Simulation summary

* BiMgO3 in P21/c: r²SCAN+SOC intrinsic S at T = 900 K (DOS scattering model) -705 μV/K
* Er2MgGe2 in P4/mbm: r²SCAN+SOC (remark: The undoped crystal's own electrons and holes change the coefficient by 10 μV/K or more up to 10²¹ per cm³ at 300 K, up to 10²¹ at 600 K and up to 10²¹ at 900 K, and the second set's often at heavier doping and lower temperature too. Those values hang on the overlap, and on giving electrons and holes the same relaxation time. r2SCAN can close a real gap. In the DFT code and without spin-orbit coupling, HSE06 gives these bands no gap) intrinsic S at T = 300 K (DOS scattering model) 7 μV/K, intrinsic S at T = 600 K (DOS scattering model) 9 μV/K, intrinsic S at T = 900 K (DOS scattering model) 9 μV/K